Simulation summary

Calculations on the dilute limit of Ge doping in BaNb7O9 in P4/mmm with r2SCAN (remark: it replaces Nb; with a chemical potential of -0.13 eV for the replaced atom) yield a solution energy E_sol (elemental solute reference) of 2.90 eV.

With r2SCAN, we obtain for Ba3Mn2IrO9(10-14) in R-3m (top layer half a plane of O, then Ba, from the bulk band edges) an ionization energy of 3.71 eV.